Computed values

Formula, Symmetry, Method, Cell volume per atom [Å³ per atom]
GaZnMnGe2, #67, r²SCAN, 17